DFT results

an O vacancy occupied by two H atoms in amorphous InGaZnO4 with a cooling rate of 3 K ps⁻¹ (mean value over the sites) was studied in HSE06 (relaxed in HSE06) (remark: a learned potential made the glass; not checked against measurements), where its reaction energy per H of filling the vacancy from H2 gas (negative if favourable) (charge 0 when empty and 0 when filled, Fermi level at the conduction band minimum) equals 0.21 eV and its reaction energy per H of filling the vacancy from H2 gas (negative if favourable) (charge +2 when empty and 0 when filled, Fermi level at the conduction band minimum) equals 0.15 eV.